Computed values

Q: What does HSE06 on r2SCAN+rVV10 geometries give for AlN (wurtzite), Sc content 37.5% of cation sites (zero external stress, single Al₃₀Sc₁₈N₄₈ SQS cell, concerted ferroelectric switching via layered hexagonal geometry)?
A: The calculated band gap (at the transition state) is 2.86 eV.

Q: What does HSE06 on r2SCAN+rVV10 geometries give for polar orthorhombic (Pca21) ZrO₂ with Gd on 12.5% of the cation sites and compensating vacancies on 3.12% of the O sites ((111) film, 0% biaxial strain, one Zr₂₈Gd₄O₆₂ SQS) (remark: not checked against measurements; a more distorted form of the stress-free polar phase is lower; 4f levels left out)?
A: The calculated band gap (counting any defect levels) is 5.01 eV.

Q: What does HSE06 on r2SCAN+rVV10 geometries give for monolayer SnSe in the SnS structure (initially polar structure relaxed at -2% armchair strain and fixed zigzag cell length) (remark: not checked against measurements)?
A: The calculated band gap is 1.55 eV.

Q: What does LDA give for tetragonal (P42/nmc) Hf0.5Zr0.5O2 with Ge on 3.12% of the cation sites and uncompensated vacancies on 3.12% of the O sites (stress-free, one quasi-random Zr16Hf15GeO62 cell) (remark: not checked against measurements)?
A: The calculated band gap (counting any defect levels) is 1.35 eV.

Task: estimate the HSE06 on r2SCAN+rVV10 geometries result for a 5-layer stack of WS2 in AbA BcB AbA CaC AcA stacking (sites lettered from the bottom, anions in capitals) (remark: not checked against measurements).
Answer: calculated band gap 1.66 eV

Q: What does HSE06 on r2SCAN+rVV10 geometries give for polar orthorhombic ZrO₂ (space group 29) with a cation-site Sn fraction of 25% (unstressed, one Zr₂₄Sn₈O₆₄ SQS, uniform polarization inversion, polar → tetragonal → reversed polar)?
A: The calculated band gap (at the transition state) is 5.11 eV.

Task: estimate the HSE06 on r2SCAN+rVV10 geometries result for Ti-doped tetragonal Hf₀.₅Zr₀.₅O₂ (P42/nmc) with 12.5% of the cation sites substituted (εxx = εyy = +2% referred to the polar phase's (001) plane, this phase's own lowest-energy orientation, one SQS realization, Hf₁₄Zr₁₄Ti₄O₆₄) (remark: not checked against measurements; the tetragonal cell is distorted, and is tetragonal only on average).
Answer: calculated band gap (counting any defect levels) 5.05 eV

Q: What does HSE06 on r2SCAN+rVV10 geometries give for polar orthorhombic (Pca21) Hf₀.₅Zr₀.₅O₂ with Zn on 3.12% of the cation sites and compensating vacancies on 1.56% of the O sites ((001) film, -2% biaxial strain, one Zr₁₆Hf₁₅ZnO₆₃ SQS) (remark: not checked against measurements)?
A: The calculated band gap (counting any defect levels) is 5.20 eV.

Task: estimate the HSE06 on r2SCAN+rVV10 geometries result for Al₀.₆₇Sc₀.₃₃N:Mg,Hf (8.33 and 8.33 cat%, respectively), layered hexagonal structure with the layers fixed flat (relaxed lattice parameters and positions (zero stress), one Al₂₄Sc₁₆Hf₄Mg₄N₄₈ SQS, no configurational averaging) (remark: this method missed its lab check).
Answer: calculated band gap (counting any defect levels) 2.24 eV

Task: estimate the PBEsol result for polar orthorhombic (Pca21) Hf0.5Zr0.5O2 with Ca on 3.12% of the cation sites, compensating vacancies on 1.56% of the O sites and uncompensated vacancies on 3.12% of the O sites (stress-free, one quasi-random Zr16Hf15CaO61 cell) (remark: not checked against measurements).
Answer: calculated band gap (counting any defect levels) 0.95 eV

Q: What does HSE06 on r2SCAN+rVV10 geometries give for magnesium-doped bulk ZnO in the graphite-like hexagonal phase (sheets held planar, 50% total doping on a cation basis, alternating doped and undoped sheets) (Zn₂₄Mg₂₄O₄₈ periodic cell, no epitaxial constraint, relaxed lattice) (remark: this method missed its lab check)?
A: The calculated band gap (counting any defect levels) is 3.03 eV.

Task: estimate the PBEsol result for antipolar orthorhombic (Pbca) HfO₂ doped with 3.12 cat.% Pb, charge-compensated by oxygen vacancies on 1.56% of the O sites (relaxed lattice parameters and positions (zero stress), one Hf₃₁PbO₆₃ SQS, no configurational averaging) (remark: not checked against measurements).
Answer: calculated band gap (counting any defect levels) 3.08 eV

Q: What does HSE06 on r2SCAN+rVV10 geometries give for tetragonal (P42/nmc) Hf0.5Zr0.5O2 with Y on 3.12% of the cation sites and Ta on 3.12% of the cation sites (stress-free, one quasi-random Hf15Zr15YTaO64 cell) (remark: not checked against measurements)?
A: The calculated band gap (counting any defect levels) is 5.59 eV.

Task: estimate the HSE06 result for wurtzite AlN with substitutional Zn on 18.8% of cations, charge-compensated by N vacancies on 6.25% of the N sublattice (relaxed lattice parameters and positions (zero stress), one Al₃₉Zn₉N₄₅ SQS, no configurational averaging) (remark: this method missed its lab check).
Answer: calculated band gap (counting any defect levels) 2.23 eV

Q: What does LDA give for halite-type Al₀.₇₅Sc₀.₂₅N with indium replacing 16.7% of the host cations (relaxed lattice parameters and positions (zero stress), one Al₂₈Sc₁₂In₈N₄₈ SQS, no configurational averaging) (remark: the same calculation in HSE06 missed its lab check)?
A: The calculated band gap (counting any defect levels) is 1.80 eV.

Q: What does HSE06 on r2SCAN+rVV10 geometries give for Hf₀.₅Zr₀.₅O₂ in the orthorhombic Pbcn structure with 12.5% Ga and 12.5% Ta substitution on the cation sublattice (relaxed lattice parameters and positions (zero stress), one Hf₁₂Zr₁₂Ga₄Ta₄O₆₄ SQS, no configurational averaging) (remark: not checked against measurements)?
A: The calculated band gap (counting any defect levels) is 5.32 eV.

Q: What does HSE06 give for Si-doped monoclinic HfO₂ (P21/c, 12.5% of cation sites) with the dopants successively filling adjacent cation planes perpendicular to the a axis of the polar phase (Hf₂₈Si₄O₆₄ periodic cell, no epitaxial constraint, relaxed lattice) (remark: not checked against measurements)?
A: The calculated band gap (counting any defect levels) is 5.48 eV.

Task: estimate the HSE06 on r2SCAN+rVV10 geometries result for Pbcn-phase Hf₀.₅Zr₀.₅O₂ with Ti substituting 9.38% of the cations (relaxed lattice parameters and positions (zero stress), one Zr₁₅Hf₁₄Ti₃O₆₄ SQS, no configurational averaging) (remark: not checked against measurements).
Answer: calculated band gap (counting any defect levels) 5.24 eV

Q: What does HSE06 on r2SCAN+rVV10 geometries give for polar orthorhombic (Pca21) ZrO₂ with La on 6.25% of the cation sites and compensating vacancies on 1.56% of the O sites ((001) film, -2% biaxial strain, one Zr₃₀La₂O₆₃ SQS) (remark: not checked against measurements)?
A: The calculated band gap (counting any defect levels) is 5.00 eV.

Q: What does HSE06 on r2SCAN+rVV10 geometries give for the 180° DW on (112̄0) in wurtzite-type SiC (inversion domain wall, armchair type) (remark: not checked against measurements; small changes of the gap are unreliable)?
A: The calculated band gap (of a single domain, on the supercell's k-mesh) is 3.15 eV, the calculated band gap (with the walls, on the supercell's k-mesh) is 3.25 eV, the valence band edge relative to a single domain's is 0.02 eV and the conduction band edge relative to a single domain's is 0.11 eV.

Task: estimate the r2SCAN result for tetragonal (P42/nmc) ZrO₂:Sm with Sm at a cation-site fraction of 18.8% and compensating V_O at an O-site fraction of 4.69% (relaxed lattice parameters and positions (zero stress), one Zr₂₆Sm₆O₆₁ SQS, no configurational averaging) (remark: not checked against measurements; the tetragonal cell is distorted, and is tetragonal only on average; nearer to cubic than to tetragonal; 4f levels left out).
Answer: calculated band gap (counting any defect levels) 4.23 eV

Q: What does HSE06 on r2SCAN+rVV10 geometries give for Ga₀.₇₅Sc₀.₂₅N (wurtzite), In content 8.33% of cation sites (zero external stress, single Ga₃₂Sc₁₂In₄N₄₈ SQS cell, concerted ferroelectric switching via layered hexagonal geometry)?
A: The calculated band gap (at the transition state) is 2.61 eV.

Q: What does HSE06 on r2SCAN+rVV10 geometries give for antipolar orthorhombic (Pbca) HfO2 (clamped to the polar phase's (001) plane at +2% biaxial strain, in its own lowest orientation) (remark: not checked against measurements)?
A: The calculated band gap is 5.98 eV.

Task: estimate the HSE06 on r2SCAN+rVV10 geometries result for (Mg, Ti)-codoped w-Al₀.₆₇Sc₀.₃₃N with Mg on 8.33% and Ti on 8.33% of cation sites (stress-free, one Al₂₄Sc₁₆Ti₄Mg₄N₄₈ SQS, most favourable unconstrained ferroelectric reversal path identified in a cell of 48 f.u.).
Answer: calculated band gap (at the transition state) 2.26 eV